DFT results

OsP3 (Pnma) | r²SCAN | magnetic moment: 0.00 μ_B/atom
AlAsO4 (#65) | PBE | magnetic moment: 0.00 μ_B/atom
ordered Rb0.5Li0.5GeI3 (#146) | r²SCAN | magnetic moment: 0.00 μ_B/atom
KPO2Br2 (#15) | r2SCAN+rVV10 | magnetic moment: 0.00 μ_B/atom
Na2PtSe2 (#36) | HSE06 | magnetic moment: 0.00 μ_B/atom
rhombohedral LaFeO3 (#167) | r2SCAN+U | magnetic moment: 0.00 μ_B/atom; vs experiment: LaFeO3 (orthorhombic perovskite, Pnma): saturation moment per atom = 0.0088 μB (single crystal, in a saturating field, weak ferromagnetic moment of canted antiferromagnet, bulk)
Nb5Sb2Te2 (C2/m) | r2SCAN+rVV10 | magnetic moment: 0.00 μ_B/atom
BC2N (#38) | r2SCAN+rVV10 | magnetic moment: 0.00 μ_B/atom
Co2Ir (#62) | PBE | magnetic moment: 1.09 μ_B/atom
La3NiPd4 (P-6) | r²SCAN | magnetic moment: 0.00 μ_B/atom
Li5Bi6 (Immm) | r²SCAN | magnetic moment: 0.00 μ_B/atom
NeAs2 (P63/mmc) | r2SCAN+D4 | magnetic moment: 0.00 μ_B/atom
RbIn8 (#139) | r2SCAN+rVV10 | magnetic moment: 0.00 μ_B/atom
Dy2O2Te (I4/mmm) | r²SCAN (remark: 4f moments left out) | magnetic moment: 0.00 μ_B/atom
As4S4 (#121) | r2SCAN+D4 | magnetic moment: 0.00 μ_B/atom
Ba2La2MgW2O12 (#148) | r²SCAN | magnetic moment: 0.00 μ_B/atom
CsTl3F4 (#160) | r²SCAN | magnetic moment: 0.00 μ_B/atom
Ta2Be2Si (#63) | r2SCAN+rVV10 | magnetic moment: 0.00 μ_B/atom
ordered InTe0.5Se0.5 (#160) | r²SCAN | magnetic moment: 0.00 μ_B/atom
BaCN2 (#166) | PBEsol | magnetic moment: 0.00 μ_B/atom
AcRh3Ga2 (#191) | r2SCAN+rVV10 | magnetic moment: 0.00 μ_B/atom
K2Li2(SeO3)(SeO4) (#7) | r²SCAN | magnetic moment: 0.00 μ_B/atom
Pb3As2 (#166) | r²SCAN | magnetic moment: 0.00 μ_B/atom
Na3VO2F4 (#1) | r2SCAN+rVV10 | magnetic moment: 0.00 μ_B/atom
SrMg2N2 (#194) | r2SCAN+rVV10 | magnetic moment: 0.00 μ_B/atom
In6MoO12 (#148) | r²SCAN | magnetic moment: 0.00 μ_B/atom
BaAuSnBi (#63) | r2SCAN+rVV10 | magnetic moment: 0.00 μ_B/atom
antiperovskite Mn3InN (Pm-3m) | r²SCAN | magnetic moment: 0.70 μ_B/atom; vs experiment: saturation moment per atom = 0.618 μB (perovskite, ferromagnetic, per Mn atom)
Li3TlF6 (#146) | r²SCAN | magnetic moment: 0.00 μ_B/atom
CoBe3 (#221) | r²SCAN | magnetic moment: 0.00 μ_B/atom
NaMgCoH6 (#156) | r²SCAN | magnetic moment: 0.00 μ_B/atom
BiRhO3 (#63) | r²SCAN | magnetic moment: 0.00 μ_B/atom